HSE03+SOC predicts that FrYO₂ (P6₃/mmc, hexagonal) has a calculated smallest direct gap of 4.046 eV.
r2SCAN meta-GGA predicts that ordered Mg₀.₈Zn₀.₂O (Immm, orthorhombic) (at 2 GPa) has a mean lattice thermal conductivity at 300 K of 23.04 W/(m K) and a mean lattice thermal conductivity at 300 K with a single isotope of each element of 24.08 W/(m K).
DD-RSH-CAM predicts that Ge₂SiN₄ (Fd-3m, cubic) (+3% biaxial strain in the (111) plane, other dimensions held) has a calculated smallest direct gap of 3.131 eV.
GFN1-xTB (tight binding) predicts that platinum disulfide (Fd-3m, cubic) has a calculated band gap of 1.19 eV. Measurements on PtS2 (P-3m1) find a band gap of 0.95 eV (layer-type structure).
r2SCAN+rVV10 gives In6GaAlSb8 (R3m) (remark: doubtful: it includes the strain energy of another functional's geometry) a formation energy of -0.19 eV/atom.
r2SCAN meta-GGA gives AgMnInS3 (P1) a volume of 23.5 Å³/atom.
HSE06+D3(BJ) predicts that LuBiO₂I₂ (P4mm, tetragonal) has a volume of 22.4 Å³/atom.
PET-OMat-S (machine-learned potential) gives Sr3SSe2 (Immm) (remark: without LO-TO splitting) a highest zone-center phonon frequency of 194 cm-1.